First-principles data

* wurtzite ZnO in P63mc, lithium atom occupying a zinc lattice site paired with an indium atom occupying a zinc lattice site: HSE06 hybrid DFT (remark: Li_Zn probably holds its hole too weakly here) Eb for In_{Zn}^{+} + Li_{Zn}^{-} -> (In_{Zn}–Li_{Zn})^{0} (positive if bound) 0.56 eV
* BiHgN in P-1, (010) surface, ending in Bi2Hg over Hg: r²SCAN+rVV10 E_vac − EF 3.71 eV
* spinel MnFe2O4 (100) in Fd-3m, top layer a half layer of Mn, then 2 O: r²SCAN+U surface energy γ̄ (mean of top and bottom surfaces) 1.27 J m-2, directionally averaged mean tensile surface stress f 1.1 N/m
* rutile SnO2 in P42/mnm, vacancy of O next to a vacancy of Sn: HSE06 hybrid DFT (remark: the host may rearrange around v_O–v_Sn(+1); v_O–v_Sn can rearrange into a lower defect) spin magnetic moment in the +1 charge state 1 μ_B